{"formula": "amorphous InGaZnO4", "case": "In atom (with a share of the trapped electrons; neighbours O at 2.10, 2.18 and 2.20 Å; nearest metal Zn at 2.66 Å; 2.08 Å from the defect) at an O vacancy (charge 0; the missing O was bonded to 2 Ga and 1 Zn; nearest metals In at 2.1 Å, Zn at 2.1 Å, Ga at 2.2 Å, Ga at 2.9 Å and In at 3.2 Å)", "xc": "HSE06 on r²SCAN geometries", "remark": "such values missed their lab check, which had only other elements; a learned potential made the glass", "¹¹⁵In NMR quadrupolar coupling parameter C_Q [MHz]": -302, "quadrupolar asymmetry parameter η_Q": 0.52}
{"formula": "amorphous In-Ga-Zn oxide (In:Ga:Zn = 2:1:1)", "case": "In atom (bonded to 5 O and 1 H; to 5 O without the defect; 1.96 Å from the defect) at an O vacancy holding one H (charge +1; as H on metal; the missing O was bonded to 3 In and 1 Ga; nearest metals In at 2.0 Å, Ga at 2.0 Å, In at 2.7 Å, In at 3.3 Å and Ga at 3.6 Å)", "xc": "LAK on r²SCAN geometries", "remark": "such values missed their lab check, which had only other elements; a learned potential made the glass", "¹¹⁵In NMR quadrupolar coupling parameter C_Q [MHz]": -214}